First-principles data

r2SCAN meta-GGA run on quaternary Heusler VFeCoAl finished: largest atomic moment = 1.51 μB, magnetisation = 0.00 T, size of the spin polarisation at Fermi level = 0.00 %
r2SCAN meta-GGA run on Ca2CdP2 (Cmc2_1, no. 36) finished: electronic permittivity by r2SCAN = 8.31
r²SCAN+rVV10 run on RhSbTe (P2_13, no. 198) finished: shear modulus = 75 GPa, Young's modulus = 185 GPa
r2SCAN meta-GGA run on Cu8In4Al4PTe15 (P1, no. 1) finished: bulk modulus = 53 GPa
the study of a defect (r²SCAN, against HSE06's band edges) run on stannite-type Cu2HgSnTe4, S in an interstitial position finished: defect's formation energy in mid-gap, under the growth that favours it = 1.76 eV, interstitial's formation energy in mid-gap, from its element = 1.17 eV
r2SCAN meta-GGA run on L12 YPt3 (Pm-3m, no. 221) finished: shear modulus = 76 GPa, Young's modulus = 200 GPa
r2SCAN meta-GGA run on Dy2Rh2In (Immm) (remark: 4f moments left out) finished: magnetic moment = 0.0 μB per atom
r²SCAN+rVV10 run on Ca4Hf3TiO12 (I4mm) finished: formation energy = -3.5 eV per atom